First-principles data

Task: estimate the r²SCAN+rVV10 result for a bilayer of WSSe (Se-W-S from the bottom) on MoSSe (Se-Mo-S from the bottom) in AbA AcA stacking (sites lettered from the bottom, anions in capitals, strained to a common lattice) (remark: not checked against measurements).
Answer: stacking energy relative to AbA BaB 70.65 meV per unit cell, vertical distance between the nearest atomic planes of adjacent layers 3.760 Å and electrostatic potential step Δφ across the slab (vacuum above minus below) -1393.1 mV

Task: estimate the optB86b-vdW result for single-layer MoSe₂ capped with one WSSe layer (Se-W-S, S outermost) in AbA-CbC stacking order (site letters run upward, cations lowercase and anions uppercase, layers constrained to equal in-plane lattice constants) (remark: not checked against measurements; sensitive to the choice of valence shells).
Answer: stacking energy relative to AbA BaB 26.10 meV per unit cell and vertical distance between the nearest atomic planes of adjacent layers 3.326 Å

Q: What does HSE06-D3(BJ) on r²SCAN+rVV10 geometries give for a bilayer of H-WSTe (S-W-Te from the bottom) on WSe2 midway between AbA BaB and AbA CbC stacking (site letters run upward, cations lowercase and anions uppercase, layers constrained to equal in-plane lattice constants) (remark: not checked against measurements; sensitive to the layer spacing, which this method didn't relax)?
A: The stacking energy relative to AbA BaB is 31.08 meV per unit cell.